First-principles data

monoclinic HfO2, H_{i}–Ti_{Hf} pair, charge +1, atom: Ti with 7 O at 1.86 to 2.33 Å and 1 H at 2.30 Å, part of the defect
functional: HSE06 ΔSCF on r2SCAN geometries
remark: such values missed their lab check, which had only other elements
Ti 2p binding energy minus that of titanium substituting for hafnium in charge state 0: 0.23 eV

clean Co(0001), reaction Ru(EtCp)2 → Ru(EtCp)* + EtCp* (Ru(EtCp)2 = bis(ethylcyclopentadienyl)ruthenium) at a full inhibitor layer of bis(dimethylamino)dimethylsilane (bound by SiMe2(NMe2)2 → SiC6H17N2* + ½ H2; 0.7 per nm²), 1.47 nm² cell
functional: r2SCAN+rVV10
remark: not checked against measurements; from a constrained structure, not a true saddle; the inhibitors move aside, over an unknown barrier
transition-state energy referenced to the reactants at infinite separation: -0.56 eV
E_TS(inhibited) − E_TS(uninhibited), each at its best site: 0.06 eV

aqueous F⁻ attack on cluster-modeled low-k organosilicate (Si(CH3)2(OH)-OSi(OH)3) with Si-O bond rupture, 3 further explicit waters, etchant at 1 mol/L, direct path with no adduct
functional: PBE0-D3(BJ)/SMD//B3LYP-D4
remark: this method missed its lab check; the change with temperature is unreliable; a lower path may exist
log10 of the Eyring rate constant per bond (s⁻¹) at 80 °C and 1 M etchant: -5.3

Σ13 (001) twist grain boundary in fcc Cu
functional: PBEsol + Landauer transport
remark: the same calculation in r2SCAN missed its lab check
resistance-area product: 0.114 fΩ m²
electron reflection coefficient R (mean): 11.3 %
Landauer conductance per unit cross-sectional area: 0.9854 ×10¹⁵ S/m²